crystal	space group	case	functional	remark	result
MgPb3S4	R-3m	-	PET-OMAD-S (machine-learned potential)	-	volume 23.6 Å³ per atom
IrZnIn2	P6_3/mmc, #194	neutral neon interstitial, simulation box of 32 atoms	DFT (r2SCAN)	-	density of states within about 0.4 eV of the Fermi level 0.218 states/eV per atom
Rb2CuAuCl6	I4/mmm, #139	neutral chlorine-on-gold antisite, simulation box of 40 atoms	PBEsol+D3(BJ)	doubtful	net spin moment of the cell 0.384 μB; largest spin moment on one atom 0.127 μB
Zr4NiZn3	P4/mmm, #123	(110) facet, 11.5 Å thick film	SevenNet-0 (machine-learned potential)	-	surface energy 1.46 J/m²
MnPtPd2	P4/mmm, #123	substitutional chromium impurity at the manganese site, 1 in every 8 substituted	DFT-PBEsol	-	substitution energy 0.49 eV
rhombohedral BiFeO3	R3c	Hf substituting for Fe, 1 in 6	DFT (LDA)	doubtful: it includes the strain energy of another functional's geometry	substitution energy -5.91 eV
HgZnS2	Pna21	(010) surface, 7.9 Å film	DFT (r2SCAN)	-	surface energy 0.33 J/m²
LuBiO4	P2/c	(001) surface, 10.8 Å film	HISS	-	ionization potential 9.14 eV
Na4InBr5	-	(100)-oriented slab, ~14 Å thick ({310} of the parent cubic lattice), outermost Na replaced by K	DFT (r2SCAN)	-	ionization potential 3.67 eV
face-centered cubic Zr	-	hafnium substitutional, 1 in every 27 substituted	DFT (r2SCAN)	-	lattice constant a 4.527 Å; mean distance from the doped site to its 12 nearest neighbours 3.188 Å; change in volume per atom -0.105 %
Ba2MgCu2	P4/mbm	-	DFT-PBEsol	-	density of states within about 0.4 eV of the Fermi level 0.669 states/eV per atom
Y8IrZn2	P-1, #2	neutral zinc-site vacancy, simulation box of 33 atoms	DFT (r2SCAN)	-	density of states within about 0.4 eV of the Fermi level 0.833 states/eV per atom
LiNd2O3H	Immm, #71	(010) facet, 5.5 Å thick film	DFT (r2SCAN)	-	surface energy 1.27 J/m²
wurtzite-stannite Cu2ZnSnS4	-	substitutional niobium impurity at the tin site, 1 in every 4 substituted	DFT (r2SCAN)	-	substitution energy -0.99 eV
Ba2MgAu	R3m	(11-20) surface, 4.7 Å film	r2SCAN+SOC	doubtful: it includes the strain energy of another functional's geometry	surface energy 0.38 J/m²
Ge4Si	C2/m, #12	(100) facet, 5.7 Å slab, dangling bonds saturated with H	DFT (r2SCAN)	-	ionization potential 5.12 eV
In4AlN5	I-4m2, #119	(100) facet, 3.4 Å thick film	DFT-PBEsol	doubtful: the cells may differ in a second way, such as a distortion that only some of them made, so their differences needn't come from the stated change	surface energy 1.01 J/m²
Cs2ScTlI6	R-3, #148	substitutional selenium impurity at the iodine site, 1 in every 18 substituted	revPBE0	-	computed gap between filled and empty levels 1.975 eV; net spin moment of the cell 1 μB; largest spin moment on one atom 0.394 μB
BaI4	P-1	(010) surface, 15.7 Å film	HLE17	-	electron affinity 5.55 eV
MnAl3	P42/mnm	(100) surface, 6.2 Å film	r2SCAN+rVV10	-	work function 4.09 eV
Zr6PdIn	Pm-3, #200	neutral palladium-site vacancy, simulation box of 32 atoms	PBEsol+DMFT	-	largest lasting moment of a d shell in the paramagnet 0.020 μB; largest instantaneous moment of a d shell 0.840 μB
Hg2NbF6	P-31m	(10-10) surface, 8.7 Å film	DFT (r2SCAN)	-	work function 6.52 eV
TaNbNi	Fddd, #70	(010) facet, 6.3 Å thick film	hybrid DFT (HSE06)	-	work function 4.27 eV
BaSrFe2O6	P4/mmm, #123	neutral barium-site vacancy, simulation box of 40 atoms	MS-B86bl	doubtful	net spin moment of the cell 30.48 μB